Calculated properties

| crystal | system | method | remark | result |
|---|---|---|---|---|
| amorphous mixed oxide of indium, gallium and zinc in the atomic proportions 1:1:2 | In atom (bonded to 5 O and 1 H; to 5 O without the defect; 1.91 Å from the defect) at interstitial H (charge -1; as H on metal; nearest metals Zn at 1.7 Å, In at 1.9 Å, Zn at 3.2 Å, Ga at 3.3 Å and Ga at 3.3 Å) | HSE06 on r2SCAN geometries | such values missed their lab check, which had only other elements; a learned potential made the glass; usually not the lowest form at this charge | indium-115 quadrupolar coupling C_Q 165 MHz |
| non-crystalline In2O3 | In atom (bonded to 6 O; 2.29 Å from the defect) at an O vacancy (charge +2; the missing O was bonded to 4 In; nearest metals In at 2.1 Å, In at 2.2 Å, In at 2.3 Å, In at 2.7 Å and In at 3.5 Å) | LAK on r2SCAN geometries | such values missed their lab check, which had only other elements; a learned potential made the glass; the structure isn't a minimum in HSE06; includes a lasting rearrangement of the glass | indium-115 quadrupolar coupling C_Q -192 MHz |
| non-crystalline InGaZnO4 | In atom (bonded to 5 O; 3.83 Å from the defect) at interstitial H (charge +1; as a hydroxyl; nearest metals In at 2.4 Å, In at 2.6 Å, Ga at 2.9 Å, In at 3.0 Å and Ga at 3.1 Å) | HSE06 on r2SCAN geometries | such values missed their lab check, which had only other elements; a learned potential made the glass | indium-115 quadrupolar coupling C_Q 197 MHz |
| amorphous mixed oxide of indium, gallium and zinc in the atomic proportions 3:1:2 | In atom (bonded to 5 O and 1 H; to 6 O without the defect; 1.87 Å from the defect) at an O vacancy holding one H (charge -1; as H on metal; the missing O was bonded to 2 In and 2 Zn; nearest metals In at 1.3 Å, In at 1.7 Å, In at 2.8 Å, Zn at 3.8 Å and Ga at 3.8 Å) | r²SCAN | such values missed their lab check, which had only other elements; a learned potential made the glass; metals trap two of the electrons, and in HSE06 such forms are almost never as stable as charge +1 | indium-115 quadrupolar coupling C_Q 114 MHz; EFG asymmetry parameter η 0.35 |
| amorphous mixed oxide of indium, gallium and zinc in the atomic proportions 4:1:1 | In atom (bonded to 6 O; 3.58 Å from the defect) at an O vacancy holding two H (charge 0; as two H on metals; the missing O was bonded to 3 In and 1 Zn; nearest metals In at 2.1 Å, In at 2.1 Å, In at 2.1 Å, In at 3.3 Å and In at 3.8 Å) | LAK on r2SCAN geometries | such values missed their lab check, which had only other elements; a learned potential made the glass; includes a lasting rearrangement of the glass | indium-115 quadrupolar coupling C_Q 126 MHz |
| amorphous mixed oxide of indium, gallium and zinc in the atomic proportions 2:1:1 | In atom (bonded to 5 O; 2.68 Å from the defect) at interstitial H (charge +1; as a hydroxyl; nearest metals Zn at 2.5 Å, In at 2.7 Å, In at 2.8 Å, In at 3.2 Å and In at 3.2 Å) | LAK on r2SCAN geometries | such values missed their lab check, which had only other elements; a learned potential made the glass | indium-115 quadrupolar coupling C_Q -176 MHz |
| amorphous In-Ga-Zn oxide (In:Ga:Zn = 10:1:1) | In atom (neighbours O at 2.08, 2.19, 2.23, 2.27 and 2.34 Å; H at 1.84 Å; nearest metal In at 3.25 Å; 1.84 Å from the defect) at interstitial H (charge -1; as H on metal; nearest metals In at 1.8 Å, In at 2.1 Å, In at 2.8 Å, In at 2.8 Å and In at 2.8 Å) | r²SCAN | such values missed their lab check, which had only other elements; a learned potential made the glass; usually not the lowest form at this charge | indium-115 quadrupolar coupling C_Q -279 MHz; EFG asymmetry parameter η 0.46 |
| a-In-Zn-O (cation ratio In:Zn = 1:1) | In atom (bonded to 5 O; 2.51 Å from the defect) at an O vacancy holding one H (charge +1; as H on metal; the missing O was bonded to 3 In and 1 Zn; nearest metals In at 2.0 Å, In at 2.3 Å, In at 2.5 Å, Zn at 2.6 Å and Zn at 2.6 Å) | LAK on r2SCAN geometries | such values missed their lab check, which had only other elements; a learned potential made the glass | indium-115 quadrupolar coupling C_Q 197 MHz |
| amorphous mixed oxide of indium, gallium and zinc in the atomic proportions 4:2:3 | In atom (bonded to 5 O; 3.66 Å from the defect) at interstitial H (charge +1; as a hydroxyl; nearest metals Ga at 2.4 Å, In at 2.7 Å, Ga at 2.8 Å, In at 2.8 Å and In at 2.8 Å) | HSE06 on r2SCAN geometries | such values missed their lab check, which had only other elements; a learned potential made the glass | indium-115 quadrupolar coupling C_Q 108 MHz |
| amorphous In-Ga-Zn oxide (In:Ga:Zn = 1:3:6) | In atom (bonded to 5 O; to 6 O without the defect; 2.59 Å from the defect) at an O vacancy (charge 0; the missing O was bonded to 2 In, 1 Ga and 1 Zn; nearest metals Zn at 1.8 Å, In at 1.8 Å, Ga at 2.3 Å, In at 2.6 Å and Zn at 3.3 Å) | r²SCAN | such values missed their lab check, which had only other elements; a learned potential made the glass; it may ionize in a larger cell | indium-115 quadrupolar coupling C_Q 246 MHz; EFG asymmetry parameter η 0.83 |
| a-In-Zn-O (cation ratio In:Zn = 1:2) | In atom (bonded to 5 O at 2.09 to 2.23 Å), pristine, quenched model 2 | r2SCAN with semicore states | such values missed their lab check, which had only other elements; a learned potential made the glass | indium-115 quadrupolar coupling C_Q 221 MHz |
| amorphous In-Ga-Zn oxide (In:Ga:Zn = 3:1:1) | In atom (bonded to 6 O; 3.98 Å from the defect) at an O vacancy holding one H (charge +1; as H on metal; the missing O was bonded to 1 In and 3 Zn; nearest metals In at 2.0 Å, Zn at 2.1 Å, Zn at 2.2 Å, Zn at 2.7 Å and Zn at 3.2 Å) | LAK on r2SCAN geometries | such values missed their lab check, which had only other elements; a learned potential made the glass | indium-115 quadrupolar coupling C_Q 231 MHz |
| amorphous mixed oxide of indium, gallium and zinc in the atomic proportions 2:2:1 | In atom (with a share of the trapped electrons; neighbours O at 2.22, 2.23 and 2.26 Å; nearest metal Ga at 2.85 Å; 4.18 Å from the defect) at interstitial H (charge -1; as a hydroxyl; nearest metals Ga at 2.5 Å, In at 2.7 Å, Ga at 3.2 Å, In at 3.2 Å and Ga at 3.5 Å) | HSE06 on r2SCAN geometries | such values missed their lab check, which had only other elements; a learned potential made the glass; it may ionize in a larger cell; metals trap two of the electrons, and in HSE06 such forms are almost never as stable as charge +1; includes a lasting rearrangement of the glass | indium-115 quadrupolar coupling C_Q -304 MHz; EFG asymmetry parameter η 0.13 |
| a-In-Ga-O (cation ratio In:Ga = 2:1) | In atom (bonded to 6 O; 2.64 Å from the defect) at interstitial H (charge -1; as a hydroxyl; nearest metals Ga at 2.3 Å, In at 2.6 Å, Ga at 2.7 Å, In at 3.0 Å and Ga at 3.5 Å) | HSE06 on r2SCAN geometries | such values missed their lab check, which had only other elements; a learned potential made the glass; it may ionize in a larger cell; metals trap two of the electrons, and in HSE06 such forms are almost never as stable as charge +1; includes a lasting rearrangement of the glass | indium-115 quadrupolar coupling C_Q 139 MHz |
| amorphous In-Ga-Zn oxide (In:Ga:Zn = 5:1:6) | In atom (bonded to 6 O; 3.66 Å from the defect) at an O vacancy holding one H (charge +1; as H on metal; the missing O was bonded to 4 In; nearest metals In at 1.9 Å, In at 2.3 Å, In at 2.3 Å, In at 2.4 Å and In at 3.8 Å) | r²SCAN | such values missed their lab check, which had only other elements; a learned potential made the glass; the sign means little, as η is near 1 | indium-115 quadrupolar coupling C_Q 241 MHz; EFG asymmetry parameter η 0.99 |
| amorphous mixed oxide of indium, gallium and zinc in the atomic proportions 5:1:3 | In atom (bonded to 6 O at 2.13 to 2.27 Å) (the lower in coupling of 2 such), pristine, quenched model 2 | HSE06 on r2SCAN geometries | such values missed their lab check, which had only other elements; a learned potential made the glass | indium-115 quadrupolar coupling C_Q -162 MHz |
| a-In-Zn-O (cation ratio In:Zn = 1:3) | In atom (bonded to 6 O; 3.66 Å from the defect) at interstitial H (charge -1; as H on metal; nearest metals Zn at 1.7 Å, Zn at 1.7 Å, Zn at 2.9 Å, In at 2.9 Å and Zn at 3.1 Å) | r²SCAN | such values missed their lab check, which had only other elements; a learned potential made the glass; usually not the lowest form at this charge | indium-115 quadrupolar coupling C_Q 106 MHz; EFG asymmetry parameter η 0.38 |
| amorphous mixed oxide of indium, gallium and zinc in the atomic proportions 3:2:1 | In atom (bonded to 5 O at 2.10 to 2.24 Å), pristine, quenched model 2 | r2SCAN with semicore states | such values missed their lab check, which had only other elements; a learned potential made the glass | indium-115 quadrupolar coupling C_Q 267 MHz |
| a-In-Zn-O (cation ratio In:Zn = 2:1) | In atom (bonded to 5 O at 2.04 to 2.24 Å) (the higher in coupling of 2 such), pristine, quenched model 2 | LAK on r2SCAN geometries | such values missed their lab check, which had only other elements; a learned potential made the glass | indium-115 quadrupolar coupling C_Q 175 MHz |
| amorphous mixed oxide of indium, gallium and zinc in the atomic proportions 1:2:1 | In atom (bonded to 6 O; 3.25 Å from the defect) at interstitial H (charge -1; as a hydroxyl; nearest metals Ga at 2.4 Å, In at 2.5 Å, Ga at 3.0 Å, In at 3.3 Å and Ga at 3.3 Å) | r²SCAN | such values missed their lab check, which had only other elements; a learned potential made the glass; metals trap two of the electrons, and in HSE06 such forms are almost never as stable as charge +1; includes a lasting rearrangement of the glass | indium-115 quadrupolar coupling C_Q -81 MHz; EFG asymmetry parameter η 0.81 |
| amorphous mixed oxide of indium, gallium and zinc in the atomic proportions 1:1:4 | In atom (bonded to 6 O; 3.35 Å from the defect) at interstitial H (charge -1; as a hydroxyl; nearest metals Zn at 2.4 Å, Zn at 2.4 Å, Ga at 3.1 Å, In at 3.4 Å and Ga at 3.4 Å) | r²SCAN | such values missed their lab check, which had only other elements; a learned potential made the glass; metals trap two of the electrons, and in HSE06 such forms are almost never as stable as charge +1 | indium-115 quadrupolar coupling C_Q -171 MHz; EFG asymmetry parameter η 0.21 |
| amorphous In-Ga oxide (In:Ga = 3:1) | In atom (bonded to 6 O; 3.54 Å from the defect) at interstitial H (charge -1; as a hydroxyl; nearest metals In at 2.6 Å, In at 2.6 Å, In at 2.6 Å, In at 2.8 Å and In at 3.1 Å) | HSE06 on r2SCAN geometries | such values missed their lab check, which had only other elements; a learned potential made the glass; it may ionize in a larger cell; metals trap two of the electrons, and in HSE06 such forms are almost never as stable as charge +1; includes a lasting rearrangement of the glass; the sign means little, as η is near 1 | indium-115 quadrupolar coupling C_Q -215 MHz |